- loss of H from cyclo[C(CH(CH₃)₂)CH₂CH₂C(CH₃)CHCH]* to the surface, giving cyclo[C(CH(CH₃)₂)CHCH₂C(CH₃)CHCH]* + H*, on Ru(101̄5): harmonic transition-state theory on RPBE//rev-vdW-DF2 decadic logarithm of the forward rate coefficient in s⁻¹ at 200 °C 10.5, decadic logarithm of the forward rate coefficient in s⁻¹ at 300 °C 10.9, decadic logarithm of the forward rate coefficient in s⁻¹ at 400 °C 11.2, log10 of the reverse rate constant in s⁻¹ at 300 °C, per site at unit coverages 5.9, log10 of the probability of reaction per surface impingement from the gas at 300 °C 0.0